Cu2Pd3O8 in P-1 by r²SCAN+U => magnetic moment 0.00 μB/atom
AlSbO4 (aluminium antimonate) in P2/c by r²SCAN => magnetic moment 0.00 μB/atom